Computed values

According to SevenNet-l3i5 (machine-learned potential), CsIrSe2 (space group P-3m1) has a lowest q = 0 optical phonon frequency ν_opt (minus sign if imaginary) of 46.67 1/cm.
According to DFT-PBEsol, tetragonal Br5 Cl1 Cs2 Ir1 (space group #107) has a lowest q = 0 optical phonon frequency ν_opt (minus sign if imaginary) of 39.96 1/cm.
According to hybrid DFT (HSE06), tetragonal Al1 Cu1 In4 S8 (space group #111) (constrained to the CuIn4AlSe8 lattice) has a lowest q = 0 optical phonon frequency ν_opt (minus sign if imaginary) of 49.26 1/cm.
At the DFT (r2SCAN) level, zinc blende CdTe (space group #216) (ε_[110] = -1.6%, uniaxial) shows a lowest q = 0 optical phonon frequency ν_opt (minus sign if imaginary) of 136.6 1/cm.